Computed values

Compound  Symmetry  Case  Method  Remark  Result  expt.
(3 1 -1) ErV3O9 surface  C2/c, no. 15  -  r2SCAN+U  with the H2O split  energy change upon H2O adsorption on a metal or metalloid ion -3.13 eV; E_ads(CO) − E_ads(H2O) on a metal or metalloid ion 1.63 eV  -
K2ZnGeTe4  I-42m  -  HSE06 hybrid DFT  -  computed minimum direct energy gap 1.29 eV; computed band gap with SOC 0.87 eV  -
Rb2Pb2Te3  C2/c, no. 15  -  r2SCAN+rVV10  -  volume per atom 40 Å^3/atom  -
(0 0 1) Ca3Ag3In8 surface  Immm, no. 71  -  RPBE  -  RPBE Ead(OH) -1.29 eV; RPBE Ead(CO) -0.65 eV; ΔE_OH* − ΔE_CO* calculated with RPBE -0.64 eV  -
PdIn16Nb15O48  P1  -  r2SCAN+rVV10  -  shear modulus G 19 GPa; Young's modulus E 50 GPa  -
delta-UO3  -  -  the filling of voids (a learned potential's choice of filling)  -  number of Li atoms inserted per formula unit 1  -
Rb2C2O4  Pbam, no. 55  -  r2SCAN+rVV10  -  bulk modulus 37 GPa  -
Hf15RuO32  P1, no. 1  -  HSE06 hybrid DFT  -  computed VBM–CBM gap 2.4 eV  -
Pd7Sn4  P3121, no. 152  -  r2SCAN meta-GGA  -  shear modulus G 42 GPa; Young's modulus E 113 GPa  -
Na3Ba3Au2  P-62m, no. 189  neutral Na vacancy defect  r2SCAN meta-GGA  -  vacancy-induced change in total magnetic moment 0.00 μ_B  -
PdTe2  P-3m1, no. 164  -  r2SCAN+rVV10  -  ρ_calc 8.18 g/cm³; signed distance to the hull of all other phases (positive above) -52 meV per atom; atomization energy per atom 3.50 eV/atom; density of states at the Fermi level 0.47 per eV per atom  density = 8.29 g/cm³ (CdI2 type, polycrystal)
(1 1 1) ScPtCu2 surface  P4/mmm, no. 123  slab: large  RPBE  -  RPBE Ead(CO) -0.73 eV  -
(0 1 0) RbCuTe2 surface  P21/c, no. 14  -  r2SCAN+rVV10  -  specific surface energy 0.3 J m⁻²  -
(20-21) Ag3In2 surface  P-3m1, no. 164  -  r2SCAN meta-GGA  -  workfunction 4.2 eV  -
(1 1 -1) Cu2Ga2Te3Se surface  C2, no. 5  -  r2SCAN+rVV10  -  electron affinity (semilocal DFT) 4.15 eV; ionization potential (semilocal DFT) 4.84 eV  -
(1 0 0) Hf2Ir surface  Fd-3m, no. 227  -  r2SCAN meta-GGA  -  specific surface energy 2.0 J m⁻²  -
tetragonal KN3  -  -  r2SCAN+rVV10  -  heat of formation -0.2 eV/atom  formation enthalpy = -0.33 kcal/mol
LaPd2Si2  I4/mmm, no. 139  temperature: 1200, phases: crystal  r2SCAN meta-GGA  -  AIMD crystal volume at 1200 K 19.26 Å^3/atom  -
(1 1 2) Pr2Co2Al surface  Immm, no. 71  -  r2SCAN meta-GGA  -  specific surface energy 1.1 J m⁻²  -
Ti5NbFe4  P4/mmm  (001) surface  BEEF-vdW, on RPBE's structures  -  adsorption energy ΔE_H calculated with the BEEF-vdW functional -0.74 eV; BEEF-vdW-computed energy of adsorption for OH -2.07 eV; ΔE_H* − ΔE_OH* (BEEF-vdW) 1.33 eV  -
(0001) BaPb3Bi surface  R3m, no. 160  -  RPBE  -  RPBE-calculated hydrogen adsorption energy ΔE_H* 0.02 eV  -
Zn2TeO5  C2/c  -  the study of doping limits (r2SCAN, against HSE06's band edges)  -  n-type dopability limit below the conduction-band minimum (CBM) 0.01 eV  -
(0 0 1) UTaC2 surface  I41/amd, no. 141  -  r2SCAN+rVV10  -  specific surface energy 1.9 J m⁻²  -
Hf3TaN2  P21/m  -  r2SCAN meta-GGA  -  shear modulus G 126 GPa; Young's modulus E 316 GPa  -
LiNiSnO4  Imma, no. 74  start: HSE06  G0W0@HSE06  -  HSE06+G0W0 band gap 2.58 eV; smallest direct QP gap between same-spin bands from one-shot GW on HSE06 2.90 eV; CBM exchange splitting (G0W0, HSE06 starting point) 0.85 eV; valence band edge spin splitting (HSE06+G0W0) 0.74 eV  -
(0 0 1) Ba4Ti3O10 surface  Cmce, no. 64  -  r2SCAN+rVV10  -  specific surface energy 1.0 J m⁻²  -
SrSn2Br6  C2/m  (201) surface, atoms: as cut  DD-RSH-CAM, as a correction to r2SCAN+rVV10  -  DD-RSH-CAM ionization potential 7.92 eV; electron affinity (EA) from the DD-RSH-CAM hybrid functional 3.67 eV  -
Ti8CN4  P-4m2, no. 115  dilute Ta dopant  r2SCAN meta-GGA  -  E_sol(Ta) 0.36 eV; ΔH_sol(Ta) at saturation 0.47 eV; volume change per Ta solute atom 1.1 Å3  -
KPt4Si4  I422  -  r2SCAN meta-GGA  -  bulk modulus 136 GPa  -
HfPt2Zn4  I4/mmm  -  r2SCAN meta-GGA  -  heat of formation -0.4 eV/atom  -
TiFeGe2  Pbam, no. 55  dilute Sb dopant  r2SCAN meta-GGA  -  E_sol(Sb) 0.62 eV; ΔH_sol(Sb) at saturation 0.62 eV; volume change per Sb solute atom 6.8 Å3; heat of solution at saturation minus that from the element 0.00 eV  -
(0001) CaCu5-type YCu5 surface  -  slab: large  RPBE  -  RPBE-calculated hydrogen adsorption energy ΔE_H* -0.34 eV  -